Calculated properties

a-Ga₂O₃, Ga atom (bonded to 4 O; 3.61 Å from the defect) at an O vacancy holding one H (charge -1; as H on metal; the missing O was bonded to 3 Ga; nearest metals Ga at 1.8 Å, Ga at 1.9 Å, Ga at 2.4 Å, Ga at 3.3 Å and Ga at 3.6 Å) | LAK on r2SCAN geometries (remark: such values missed their lab check; a learned potential made the glass; metals trap two of the electrons, and in HSE06 such forms are almost never as stable as charge +1) | ⁷¹Ga quadrupolar coupling constant C_Q -21.5 MHz
amorphous In-Ga-Zn oxide (In:Ga:Zn = 1:2:1), Ga atom (bonded to 4 O and 1 H; to 5 O without the defect; 1.79 Å from the defect) at interstitial H (charge -1; as H on metal; nearest metals Zn at 1.6 Å, Ga at 1.8 Å, In at 3.1 Å, Ga at 3.2 Å and Ga at 3.2 Å) | HSE06 on r2SCAN geometries (remark: such values missed their lab check; a learned potential made the glass; usually not the lowest form at this charge) | ⁷¹Ga quadrupolar coupling constant C_Q -20.1 MHz
a-InGaZnO₄, Ga atom (bonded to 4 O; 3.73 Å from the defect) at an O vacancy holding one H (charge -1; as H on metal; the missing O was bonded to 2 Ga and 1 Zn; nearest metals Ga at 1.9 Å, Zn at 2.5 Å, Ga at 2.9 Å, Ga at 3.1 Å and In at 3.6 Å) | HSE06 on r2SCAN geometries (remark: such values missed their lab check; a learned potential made the glass; metals trap two of the electrons, and in HSE06 such forms are almost never as stable as charge +1; includes a lasting rearrangement of the glass) | ⁷¹Ga quadrupolar coupling constant C_Q 12.1 MHz
amorphous oxide of In and Ga in the atomic ratio 1:2, Ga atom (bonded to 5 O; 3.95 Å from the defect) at an O vacancy (charge 0; the missing O was bonded to 2 In and 2 Ga; nearest metals Ga at 1.5 Å, In at 1.9 Å, In at 2.3 Å, Ga at 2.5 Å and Ga at 3.4 Å) | LAK on r2SCAN geometries (remark: such values missed their lab check; a learned potential made the glass) | ⁷¹Ga quadrupolar coupling constant C_Q 14.2 MHz
amorphous oxide of Ga and Zn in the atomic ratio 5:1, Ga atom (with a share of the trapped electrons; neighbours O at 1.86, 1.90 and 1.97 Å; nearest metal Zn at 2.46 Å; 3.35 Å from the defect) at interstitial H (charge -1; as a hydroxyl; nearest metals Ga at 2.3 Å, Zn at 2.8 Å, Ga at 3.0 Å, Ga at 3.1 Å and Ga at 3.1 Å) | LAK on r2SCAN geometries (remark: such values missed their lab check; a learned potential made the glass; metals trap two of the electrons, and in HSE06 such forms are almost never as stable as charge +1) | ⁷¹Ga quadrupolar coupling constant C_Q -28.6 MHz | quadrupole asymmetry parameter η 0.73
amorphous indium gallium zinc oxide with an atomic ratio of In:Ga:Zn = 1:1:4, Ga atom (bonded to 4 O at 1.81 to 1.84 Å), sample 2, generated by quenching, no defect introduced | r2SCAN with semicore states (remark: such values missed their lab check; a learned potential made the glass) | ⁷¹Ga quadrupolar coupling constant C_Q -12.3 MHz
amorphous indium gallium zinc oxide with an atomic ratio of In:Ga:Zn = 1:3:2, Ga atom (bonded to 5 O; 3.17 Å from the defect) at an O vacancy holding one H (charge -1; as H on metal; the missing O was bonded to 3 Ga; nearest metals Ga at 1.6 Å, Ga at 1.8 Å, Ga at 2.1 Å, Ga at 3.4 Å and Ga at 3.6 Å) | DFT (r2SCAN) (remark: such values missed their lab check; a learned potential made the glass; metals trap two of the electrons, and in HSE06 such forms are almost never as stable as charge +1) | ⁷¹Ga quadrupolar coupling constant C_Q -24.7 MHz | quadrupole asymmetry parameter η 0.20
amorphous oxide of Ga and Zn in the atomic ratio 1:5, Ga atom (bonded to 4 O at 1.78 to 1.88 Å), sample 1, generated by quenching, no defect introduced | r2SCAN with semicore states (remark: such values missed their lab check; a learned potential made the glass) | ⁷¹Ga quadrupolar coupling constant C_Q -22.6 MHz